Calculated properties

dielectric-dependent range-separated hybrid r2SCAN predicts that interstitial Nb inside the layer in free-standing monolayer 2H-MoS2 has a most stable charge state for EF at midgap of 0.00 e, a stable charge state, max. of 1 e and a minimum stable charge state of -1 e.
DFT (r2SCAN) gives 2H-CdSe (P6₃mc) with In substituting for 1.39% of the Cd, 2.4×10²⁰ cm⁻³ (neutral dopants in a periodic supercell, lattice constants fixed at the undoped r2SCAN+rVV10 values, without SOC) (remark: not checked against measurements) an impurity scattering potential for electrons (rms matrix element times cell volume) at q = 0.30 Å⁻¹ and 0.56 eV from the conduction band edge of 220 eV Å³.
PBE0-D3(BJ)/SMD//B3LYP-D4 with 12 explicit outer waters predicts that [Mn(C2H8N2)(H2O)4]²⁺(aq) ⇌ [Mn(C2H8N2)(OH)(H2O)3]⁺(aq) + H⁺(aq) (ligand, in any protonation state: ethylenediamine) (remark: the same calculation in ωB97M-V/SMD missed its lab check; the method's mean absolute error on like measurements is 2.2 log units; a structure keeps a stray imaginary mode) has a pKa (25 °C) of 6.9.
PBE0-D3(BJ)//ωB97X-D3(BJ) gives the reactant complex of the gas-phase protolysis Al(CH3CH(CH3)O)(CH3O)(CH3) + CH3OH → Al(CH3CH(CH3)O)(CH3O)2 + CH4 (S = 0) (remark: not checked against measurements) an enthalpy minus the summed enthalpies of the isolated reactants, all at 298 K of -88.4 kJ/mol.
HSE06 ΔSCF on r2SCAN+rVV10 geometries predicts that an N atom (bonded to 2 C and Ti; one of 2 alike) of intact adsorbed Ti(NMe2)4 on hydroxylated monoclinic ZrO2(-111), with 4.5 bridging OH per nm² (coverage 0.75 per nm²) (remark: its lab check passed, but had no case like this; a bond of the surface opens) has a N 1s binding energy (referenced to the vacuum level of the adsorbate-free surface, calibrated to one measured line) of 402.52 eV.
ωB97M(2) with measured sublimation enthalpies and rev-vdW-DF2's formation energy of the solid predicts that the reaction Ni(iPr-dad)2(g) + 1/2 Si2Cl6(g) + 7/2 H2(g) → NiSi(s) + 4 CH3CCH(g) + 2 C2H4(g) + 3 HCl(g) + 4 NH3(g) (iPr-dad: 1,4-diisopropyl-1,4-diazabutadiene) (remark: the same calculation in ωB97M-V missed its lab check) has a heat of reaction at 298 K (ΔH) of 8.20 eV.
hybrid DFT (HSE06) predicts that vanadium on the titanium site in rutile TiO2 (P42/mnm) (spin magnetic moments of 1 and 2 μB in charge states 0 and -1, respectively) (remark: depends on the cell's size; the host also self-traps holes; such energies were too low in their lab check) has a vertical emission energy for recombination of a valence band hole with the defect in charge state -1 of 1.15 eV and a vertical absorption energy for exciting a valence band electron to the defect at charge 0 of 3.38 eV.
DFT (r2SCAN) gives the Σ5 (310)[001] symmetric tilt grain boundary in CsCl-type NiAl (pulled along its normal at 0 K with the lateral lattice held, 112-site bicrystal 5.7 Å across at its narrowest with boundaries 13 Å apart, 450 eV cutoff, strain counted from the clean bicrystal's length) (remark: not fully relaxed) a maximum void radius under 24% tensile strain, atomic radii not subtracted of 3.3 Å and a largest lateral relative displacement of neighbouring atom pairs at 24% strain of 2.7 Å.
r2SCAN+rVV10 on rescaled rev-vdW-DF2 geometries predicts that N-terminated ε-TaN(10-11) with one Ta atom 3.3 Å below the surface replaced by Mg (remark: the same calculation in rev-vdW-DF2 missed its lab check on pure metals) has an energy to replace one tantalum atom with magnesium using the elemental solids as reservoirs of 2.05 eV.
DD-PBE0 + transition-state theory with r2SCAN prefactors predicts that interstitial H in amorphous In-Sn-Zn-O with an In:Sn:Zn atomic ratio of 1:1:1 (150-atom model no. 5) (remark: a learned potential made the glass; the activation energy is too high, to judge by measurements on In-Ga-Zn oxides) has an Ea of defect diffusion in charge state +1, 100–400 °C of 1.40 eV and a lg(D0 / cm² s⁻¹), charge state +1, Arrhenius fit over 100–400 °C of -0.4.
LDA on r2SCAN+rVV10 geometries predicts that an unsupported (001) nanosheet comprising 6 cationic layers of m-HfO2 (P21/c) (1 Ce_Hf in a bare 2×1 cell of 53 Å², dopants in the first cation layer) (remark: the same calculation in r2SCAN+rVV10 missed its lab check) has a Ce segregation energy relative to the film center, negative when favorable of -1.317 eV per Ce.
r2SCAN+rVV10 gives the etch reaction CuCl(s) + H2O(g) → Cu(OH)(g) + HCl(g) of CuCl in its bulk form (F-43m) a total reaction energy per atom removed of 3.92 eV.